First-principles data

We ran DFT-r2SCAN on Pd₂IrLa₈ [C2/m, No. 12] and found that its elastic tensor component C11 is 47.1 GPa, its elastic tensor component C12 is 17.2 GPa, its elastic tensor component C13 is 18.4 GPa, its elastic tensor component C22 is 68.2 GPa, its elastic tensor component C23 is 26.7 GPa and its elastic tensor component C33 is 41.0 GPa.